DFT results

r2SCAN predicts that an O atom (bonded to 1 In and 2 Ga at 1.81 to 2.39 Å) in amorphous InGaZnO4 with a low mass density of 4.75 g cm⁻³ (undefected host, quenched structure no. 2) (remark: such values missed their lab check; a learned potential made the glass) has a NQCC C_Q for ¹⁷O of 5.43 MHz and an asymmetry η_Q of the quadrupole coupling tensor of 0.66.